Q: What does HSE06 give for N at the O site near the SiO2-on-GaN polar-face interfaces (Ga-face (0001) GaN/a-SiO2 interface 1, site 0.7 Å into the SiO2, bonded to 2 Ga + 1 Si) (remark: one site in one model; this method missed its lab check)?
A: The isotropic part of the 14N hyperfine tensor at the atom with the largest spin, charge state 0 is 29.1 MHz.

Q: What does HSE06 give for N_O near the a-SiO2/a-InGaZnO4 interface (mixed Ga/In/Zn coordination (1/1/1), 2.5 Å inside a-InGaZnO4 from interface 1) (remark: one site in one model; this method missed its lab check)?
A: The isotropic part of the 14N hyperfine tensor at the atom with the largest spin, charge state 0 is 29.5 MHz.

Task: estimate the HSE06 result for N_O near the a-Al2O3/a-InGaZn4O7 interface (5.2 Å from interface 1 in a-Al2O3, coordinated by 3 Al) (remark: one site in one model; this method missed its lab check).
Answer: isotropic part of the 14N hyperfine tensor at the atom with the largest spin, charge state 0 24.3 MHz

Task: estimate the HSE06 result for an O vacancy with added N near the interface of amorphous HfO2 on amorphous SiO2 (model 2) (1.0 Å into the amorphous HfO2 from interface 1) (remark: one site in one model; this method missed its lab check).
Answer: isotropic part of the 14N hyperfine tensor at the atom with the largest spin, charge state +4 41.4 MHz

Task: estimate the HSE06 result for a near-interface V_Ga for SiO2 on polar-face Al0.25Ga0.75N (3.9 Å into Al0.25Ga0.75N from interface 2, N-face Al0.25Ga0.75N (000-1) / SiO2, 4-fold N coordination) (remark: one site in one model; the defect moves or rebonds away from this site; this method missed its lab check).
Answer: isotropic part of the 14N hyperfine tensor at the atom with the largest spin, charge state +2 52.3 MHz

Task: estimate the HSE06 result for a Ga vacancy near the interface of Al2SiO5 on GaN(0001) (6.1 Å into the GaN from interface 1, the Ga face, (0001), of GaN against Al2SiO5, at a site bonded to 4 N) (remark: one site in one model; this method missed its lab check).
Answer: isotropic part of the 14N hyperfine tensor at the atom with the largest spin, charge state -2 38.3 MHz